{"formula": "triclinic AlGa3S2Te4", "sg": "P1", "xc": "GGA-PBEsol", "average high-frequency dielectric constant": 8.795, "long-wavelength refractive index n_∞ averaged over polarisation directions": 2.966}